Simulation summary

crystal & symmetry & case & method & remark & result \\
\hline
BaNi2AsSb & I4mm & +4.5% strain along [001], no Poisson relaxation & MACE-MPA-0 (machine-learned potential) & - & energy relative to the unstrained cell 8.960 meV/atom; uniaxial stress, positive in tension 2.627 GPa \\
ordered In0.25Al0.75N & Cm & uniaxial [010] strain of +1.5% & PET-MAD-S 1.6 (machine-learned potential) & - & energy relative to the unstrained cell 2.374 meV/atom; uniaxial stress, positive in tension 4.235 GPa \\
ZrTaCN & P3m1 & -1.5% biaxial strain in (0001), no Poisson relaxation & PET-OMAD-S (machine-learned potential) & - & energy relative to the unstrained cell 11.09 meV/atom; mean in-plane stress, positive in tension -10.78 GPa \\
ordered Ge0.5Si0.5O2 & C2 & uniaxial [001] strain of -4.5% & PBE+D3 & - & energy relative to the unstrained cell 6.849 meV/atom; uniaxial stress, positive in tension -3.431 GPa \\
La4O4SSe & P2/m & +3.6% biaxial strain in the (001) plane & SevenNet-0 (machine-learned potential) & - & energy relative to the unstrained cell 22.03 meV/atom; mean in-plane stress, positive in tension 4.605 GPa \\
SnPt2S3Se3 & P3m1 & uniaxial [11-20] strain of +0.75% & PET-OMat-S+D3(BJ) (machine-learned potential) & doubtful: it relaxed to a cell whose proportions differ from the given one's by over 8% & energy relative to the unstrained cell 0.444 meV/atom; uniaxial stress, positive in tension 0.947 GPa \\
CoNi2Si6 & Immm & -1.5% biaxial strain in (001), no Poisson relaxation & MACE-MPA-0 (machine-learned potential) & - & energy relative to the unstrained cell 8.400 meV/atom; mean in-plane stress, positive in tension -7.152 GPa \\
ordered Hf0.5Zr0.5O2 & Pmmn & ε_biax = +1.6% in the (001) plane & PBE & - & energy relative to the unstrained cell 9.237 meV/atom; mean in-plane stress, positive in tension 8.316 GPa \\
ordered Hf0.25Zr0.25Ti0.5O2 & Pmm2 & +1.5% shear deformation between [001] and [010] & MACE-MPA-0 (machine-learned potential) & - & energy relative to the unstrained cell 0.133 meV/atom; shear stress 0.308 GPa \\
ordered PbS0.25Se0.25Te0.5 & C2/m & uniaxial [100] strain of +0.75% & rev-vdW-DF2 & - & energy relative to the unstrained cell 0.243 meV/atom; uniaxial stress, positive in tension 0.324 GPa \\
GeSSe & - & 2D sheet, biaxial in-plane strain ε = -1.5% & PW91 & doubtful & energy relative to the unstrained cell 5.562 meV/atom \\
Pb2CGe & R3m & +1.8% shear deformation between [0001] and [1-100] & SCAN & doubtful: it includes the strain energy of another functional's geometry & energy relative to the unstrained cell 0.588 meV/atom \\
sodium tetrachlorobismuthate (NaBiCl4) & - & 2D sheet, biaxial in-plane strain ε = +1% & PBEsol+D3 & - & energy relative to the unstrained cell 0.070 meV/atom; mean in-plane stress, positive in tension 0.183 N/m \\
KIn2CP & P4mm & -1.5% biaxial strain in the (110) plane & PBE & - & energy relative to the unstrained cell 3.013 meV/atom; mean in-plane stress, positive in tension -1.202 GPa \\
alpha-lithium aluminum oxide & - & uniaxial [0001] strain of +1% & PBE+D3(BJ) & - & energy relative to the unstrained cell 0.615 meV/atom; uniaxial stress, positive in tension 2.574 GPa \\
Sr2TiSnO6 & I4/m & ε_biax = -2.4% in the (001) plane & rigid-ion Morse (force field) & doubtful & energy relative to the unstrained cell 12.31 meV/atom; mean in-plane stress, positive in tension -6.541 GPa \\
MoSeTe & - & 2D sheet, biaxial in-plane strain ε = +2.4% & AM05 & - & energy relative to the unstrained cell 14.05 meV/atom; mean in-plane stress, positive in tension 2.675 N/m \\
PbSnI6 & R3 & uniaxial [11-20] strain of -1.6% & MACE-MPA-0+D3(BJ) (machine-learned potential) & - & energy relative to the unstrained cell 0.428 meV/atom; uniaxial stress, positive in tension -0.205 GPa \\
ordered Sc0.8In0.2N & R-3m & ε_biax = +2.4% in the (0001) plane & PET-MAD-S 1.6+D3(BJ) (machine-learned potential) & - & energy relative to the unstrained cell 18.56 meV/atom; mean in-plane stress, positive in tension 10.41 GPa \\
CdMg3S3Te & P3m1 & +2% biaxial strain in the (0001) plane & PET-MAD-S 1.6+D3(BJ) (machine-learned potential) & - & energy relative to the unstrained cell 5.243 meV/atom; mean in-plane stress, positive in tension 1.640 GPa \\
ScBiSb2Te6 & - & sheet, +0.5% biaxial strain in its plane & PBEsol & - & energy relative to the unstrained cell 0.340 meV/atom; mean in-plane stress, positive in tension 0.350 N/m \\
YScTi2O7 & C2 & +1% uniaxial strain along [100] & SevenNet-l3i5 (machine-learned potential) & - & energy relative to the unstrained cell 0.497 meV/atom; uniaxial stress, positive in tension 1.113 GPa \\
CsCdI2Br & Pmmm & uniaxial [010] strain of -1.2% & LDA & - & energy relative to the unstrained cell 0.855 meV/atom; uniaxial stress, positive in tension -0.641 GPa \\
ordered MgSn0.5Si0.5O3 & R3 & uniaxial [0001] strain of -3% & PBEsol & - & energy relative to the unstrained cell 7.034 meV/atom; uniaxial stress, positive in tension -7.177 GPa \\
Sr2RuNbO6 & I4/m & uniaxial [110] strain of -3% & MACE-MPA-0 (machine-learned potential) & - & energy relative to the unstrained cell 6.954 meV/atom; uniaxial stress, positive in tension -6.015 GPa \\
zinc-blende silicon carbide & - & -3% biaxial strain in (001), no Poisson relaxation & SCAN & - & energy relative to the unstrained cell 33.78 meV/atom; mean in-plane stress, positive in tension -18.33 GPa \\
aluminum nitride (AlN) & - & ε_biax = -0.75% in the (0001) plane & r2SCAN & - & energy relative to the unstrained cell 1.821 meV/atom; mean in-plane stress, positive in tension -3.784 GPa \\
zinc-blende mercury selenide & - & ε_biax = +3% in the (001) plane & Stillinger-Weber (force field) & - & energy relative to the unstrained cell 9.318 meV/atom; mean in-plane stress, positive in tension 1.730 GPa \\
B2 cobalt aluminide & - & uniaxial [111] strain of +4.5% & SevenNet-0 (machine-learned potential) & - & energy relative to the unstrained cell 15.91 meV/atom; uniaxial stress, positive in tension 8.843 GPa \\
AlB3N4 & C2/m & ε_biax = +0.5% in the (001) plane & rVV10 & - & energy relative to the unstrained cell 0.723 meV/atom; mean in-plane stress, positive in tension 2.396 GPa \\
delafossite LaCuO2 & - & ε_biax = -0.75% in the (0001) plane & r2SCAN & - & energy relative to the unstrained cell 1.097 meV/atom; mean in-plane stress, positive in tension -1.305 GPa \\
AuCu3Sn4 & C2/m & -0.75% biaxial strain in the (001) plane & PET-MAD-S 1.6 (machine-learned potential) & - & energy relative to the unstrained cell 0.874 meV/atom; mean in-plane stress, positive in tension -0.985 GPa \\